Calculated properties

According to HSE06, the (Li_Ga + S_N) complex in gallium nitride (GaN) (charge 0, spin 1/2, about Cs symmetry, nucleus: Ga with 4 N at 1.94 to 1.96 Å, 3.51 Å from the atom with the most spin, mean of 2 alike) has a quadrupole coupling eQVzz/h of ⁶⁹Ga of 3.86 MHz, a field-gradient asymmetry η of 0.42, a net spin on the atom (in its Voronoi cell) of -0.001 electrons and a net p spin on the atom (in its PAW sphere) of -0.001 electrons.